With transition-state theory on rev-vdW-DF2//r²SCAN+rVV10, we obtain for the reaction HfCp2Cl2 → Hf(C5H5)2Cl* + Cl* (HfCp2Cl2 = dichlorobis(cyclopentadienyl)hafnium) at a full inhibitor layer of aniline (bound by aniline → C6H6N* + ½ H2; 2.7 per nm²) on clean (110) facet of W (in-plane cell area 1.48 nm², pressure of the gas 10 Pa) (remark: not checked against measurements; from a constrained structure, not a true saddle; the top may be a constrained point on the way into the layer; with estimated vibrations) a Arrhenius activation energy of the reaction from the adsorbed state (250 °C) of 0.14 eV, a log10 of the rate constant of the reaction from the adsorbed state in s⁻¹ (250 °C) of 10.7, a log10 of the reverse rate constant in s⁻¹ (250 °C) of 11.3 and a log10 of the forward rate per site in s⁻¹, ignoring the reverse reaction (250 °C) of 3.4.

Calculations on the reaction Ru(tmm)(CO)3 → Ru(tmm)(CO)2* + CO* (Ru(tmm)(CO)3 = tricarbonyl(trimethylenemethane)ruthenium) at a full inhibitor layer of butanethiol (bound by BuSH → C4H9S* + ½ H2; 5.9 per nm²), less one molecule per cell, on bare Cu(100) (1.01 nm² cell) with rev-vdW-DF2//r²SCAN+rVV10 (remark: not checked against measurements; a product has no bond to the surface, and might desorb; the reference layer relaxed to a lower form) yield a reaction energy (from the separated reactants to the adsorbed products) of 1.48 eV.

With transition-state theory on rev-vdW-DF2//r²SCAN+rVV10, we obtain for the reaction SiMe3(NHSiMe3) → SiMe3* + NHSiMe3* (with one of the surface's OH pulled off it and onto the Si, so that the unit has no bond to the surface; SiMe3(NHSiMe3) = hexamethyldisilazane) on a-HfO<sub>2</sub> with a surface OH coverage of 6.7 per nm² (in-plane cell area 1.19 nm², pressure of the gas 10 Pa) (remark: this method missed its lab check on sticking probabilities; one patch of a glass that a learned potential made; with estimated vibrations) a log10 of the rate constant of the reaction from the adsorbed state in s⁻¹ (250 °C) of -1.8.

Calculations on MoO2Cl2 adsorbed on a full inhibitor layer of benzaldehyde (bound by benzaldehyde → benzaldehyde*; 2.2 per nm²), less one molecule per cell, on clean TiN(100) (A = 1.78 nm² per cell) with optB88-vdW//r²SCAN+rVV10 (remark: not checked against measurements) yield a molecular adsorption energy (negative if bound) of -4.30 eV.